1. amorphous hydrogenated silicon carbonitride (a-SiCN:H) containing 39 at.% hydrogen (Si₃₆N₂₂C₂₈H₅₄ model), reaction Si-C + H2S → Si-SH + H-C of one molecule with one Si-C bond, for one representative 1.9 Å Si–C bond, attacked Si coordinated by 1 N and 3 C, leaving C by 1 H and 3 Si, at 104°, 110° and 121° to the breaking bond: r2SCAN on r2SCAN+rVV10 geometries (remark: not checked against measurements; the glass is a bond-switching model) energy of the pre-reaction complex relative to the gas-phase molecule and the bare glass 1.27 eV
2. low-density SiO₂ glass, reaction Si-O + H2O → Si-OH + H-O of one molecule with one Si-O bond, a single typical 1.61 Å bond between the attacked Si (bound to 4 O) and the leaving O (bound to 2 Si, bond angle 146°): PBE0-D3(BJ) on r2SCAN+rVV10 geometries (remark: not checked against measurements; the glass is a bond-switching model) energy of the pre-reaction complex relative to the gas-phase molecule and the bare glass -0.35 eV
3. a-Si:H with 10 at.% H (H₁₂Si₁₀₈ model), reaction Si-Si + H2O → Si-OH + H-Si of one molecule with one Si-Si bond, at one 2.43 Å bond picked for a low transition state and for a low product, with the attacked Si bonded to 4 Si, and the leaving Si to 4 Si at angles of 62°, 91° and 119° to the bond: PBE0-D3(BJ) on r2SCAN+rVV10 geometries (remark: not checked against measurements; a learned potential made the glass; some cells of the glass have a lower form) energy of the pre-reaction complex relative to the gas-phase molecule and the bare glass 0.09 eV
4. hydrogenated a-SiC containing 42 atom % H (Si₄₀C₄₄H₆₀ supercell), reaction Si-CH3 + HCl → Si-Cl + CH4 of one molecule with one Si-CH3 bond, at one 1.89 Å bond picked for a low product, with the attacked Si bonded to 4 C, and the leaving C to 3 H and 1 Si at angles of 104°, 109° and 122° to the bond: r2SCAN on r2SCAN+rVV10 geometries (remark: not checked against measurements; the glass is a bond-switching model) energy of the pre-reaction complex relative to the gas-phase molecule and the bare glass -0.06 eV
5. Si₄O₅N₂ with an amorphous structure, reaction Si-O + HF → Si-F + H-O of one molecule with one Si-O bond, a single typical 1.59 Å bond between the attacked Si (bound to 4 O) and the leaving O (bound to 2 Si, bond angle 128°): r2SCAN+rVV10 (remark: not checked against measurements; a learned potential made the glass) energy of the pre-reaction complex relative to the gas-phase molecule and the bare glass -0.43 eV
6. PSG with a 1:8 P:Si atomic ratio (modeled as Si₃₂P₄O₇₄), reaction P-O + NH3 → P-NH2 + H-O of one molecule with one P-O bond, single 1.58 Å bond picked for low TS energy, attacked P 4-fold coordinated by O, leaving O 2-fold coordinated by P, bond angle at that O 132°: rev-vdW-DF2 on r2SCAN+rVV10 geometries (remark: not checked against measurements; the glass is a bond-switching model; other bonds change too) energy of the pre-reaction complex relative to the gas-phase molecule and the bare glass -0.72 eV
7. SiN:H (Si-rich, amorphous, H content 13 at.%, model Si₅₂N₅₆H₁₆), reaction Si-H + HF → Si-F + H2 of one molecule with one Si-H bond, one representative 1.48 Å bond, attacked Si coordinated by 1 H and 3 N, leaving H by 1 Si: PBE0-D3(BJ) on r2SCAN+rVV10 geometries (remark: not checked against measurements; the glass is a bond-switching model) energy of the pre-reaction complex relative to the gas-phase molecule and the bare glass -0.41 eV
8. BPSG (Si₂₈B₆P₄O₇₅ model, Si:B:P = 14:3:2), reaction P-O + H2 → P-H + H-O of one molecule with one P-O bond, at a representative 1.57 Å P–O bond, attacked P coordinated by 4 O, leaving O by 1 P and 1 Si, P–O–Si angle 128°: PBE0-D3(BJ) on r2SCAN+rVV10 geometries (remark: not checked against measurements; the glass is a bond-switching model) energy of the pre-reaction complex relative to the gas-phase molecule and the bare glass -0.11 eV
9. amorphous Si2N2O, reaction Si-N + H2 → Si-H + H-N of one molecule with one Si-N bond, at one 1.69 Å bond picked as typical, with the attacked Si bonded to 1 O and 3 N, and the leaving N to 3 Si at angles of 90° and 156° to the bond: r2SCAN+rVV10 (remark: not checked against measurements; a learned potential made the glass) energy of the pre-reaction complex relative to the gas-phase molecule and the bare glass 0.31 eV
10. Zn₂SiO₄ with an amorphous structure, reaction Zn-O + H2O → Zn-OH + H-O of one molecule with one Zn-O bond, one representative bond of length 1.9 Å between the attacked Zn (bound to 4 O) and the departing O (bound to 1 Si and 2 Zn, at 113° and 119° to the bond): r2SCAN+rVV10 (remark: not checked against measurements; a learned potential made the glass; other bonds change too; the search is unsure in glasses with a metal; includes a lasting rearrangement of the glass) energy of the pre-reaction complex relative to the gas-phase molecule and the bare glass -0.14 eV
11. Si₄₄N₆₂H₂₆ model of a-SiN:H with 20% hydrogen content, reaction Si-H + HBr → Si-Br + H2 of one molecule with one Si-H bond, attack at Si with bonds of 1.48 Å to H and 1.74, 1.75 and 1.78 Å to N, leaving H attached to 1 Si, at one 1.48 Å bond selected for a low-energy TS: rev-vdW-DF2 on r2SCAN+rVV10 geometries (remark: not checked against measurements; the glass is a bond-switching model) energy of the pre-reaction complex relative to the gas-phase molecule and the bare glass -0.74 eV
12. porous methylated silica glass (SiCOH) containing two CH3 groups per three Si (modeled by Si₂₇C₁₈O₄₅H₅₄), reaction Si-CH3 + NH3 → Si-NH2 + CH4 of one molecule with one Si-CH3 bond, for one representative 1.84 Å Si–C bond, attacked Si coordinated by 3 O and 1 C, leaving C by 3 H and 1 Si, at 109°, 111° and 112° to the breaking bond: rev-vdW-DF2 on r2SCAN+rVV10 geometries (remark: not checked against measurements; the glass is a bond-switching model) energy of the pre-reaction complex relative to the gas-phase molecule and the bare glass -0.36 eV